Computed values

V2O5 (space group P21/c) was studied in HSE06+D3(BJ), where its m_e* equals 0.92 mₑ.
GaIn3K4S8 (space group P1) was studied in PBEsol, where its m_e* equals 0.32 mₑ.
Al2Ga2NP3 (space group P3m1) was studied in HSE06, where its m_e* equals 0.20 mₑ.
Within PBEsol, BaSrScBiO6 (space group R3) is found to have a m_e* of 0.60 mₑ.
Within r2SCAN, BaYAgSSe2 (space group Cmcm) is found to have a m_e* of 0.60 mₑ.
PdCsBr3 (space group C2/m) was studied in PBEsol (remark: doubtful), where its m_e* equals 2.37 mₑ.
Within r2SCAN, zinc metavanadate (space group Amm2) is found to have a m_e* of 1.77 mₑ.
Sn2ZrTiO6 (space group I4mm) was studied in LDA (remark: doubtful), where its m_e* equals 0.99 mₑ.
Within LDA, SrSbO2Cl (space group Cmcm) is found to have a m_e* of 0.68 mₑ.
A free-standing 2D crystal of MoWS2Se2 (space group Pmc2_1) (layer count 1) was studied in r2SCAN+rVV10, where its m_e* equals 0.41 mₑ.
A free-standing 2D crystal of CoSb2O3Br2 (space group P-1) (layer count 1) was studied in r2SCAN (remark: not the ground state; doubtful), where its m_e* equals 3.83 mₑ.
Within PBEsol+D3, a free-standing 2D crystal of AsSeCl (space group C2/m) (2-layer) is found to have a m_e* of 0.24 mₑ.
Bi4In3AlRb4H4 (space group P3m1) was studied in r2SCAN, where its m_e* equals 0.03 mₑ.
Within GLLB-SC, hafnium(IV) sulfide (space group C2/m) (remark: doubtful) is found to have a m_e* of 0.59 mₑ.
gallium(III) fluoride (space group R-3m) was studied in HSE06, where its m_e* equals 0.41 mₑ.
IrPTe (space group P2_13) was studied in PBEsol, where its m_e* equals 0.57 mₑ.
LiLaO2 (space group P4/nmm) was studied in PBEsol, where its m_e* equals 0.61 mₑ.
Within r2SCAN+D4, Zn4MgSe4Te (space group Imm2) is found to have a m_e* of 0.14 mₑ.
GaScRbF7 (space group Amm2) was studied in HSE06, where its m_e* equals 0.63 mₑ.
Within r2SCAN, SnCdAt4 (space group P2_1/m) is found to have a m_e* of 0.27 mₑ.
Within r2SCAN, HgCdMg2Se4 (space group I-4) is found to have a m_e* of 0.16 mₑ.
Within HSE06, Ag2SiTe3 (space group Cmc2_1) is found to have a m_e* of 0.15 mₑ.
Within MVS, Al3ScAs4S16 (space group I-4) is found to have a m_e* of 0.83 mₑ.
Cu4Ac4O4SeS3 (space group I4mm) was studied in r2SCAN, where its m_e* equals 0.36 mₑ.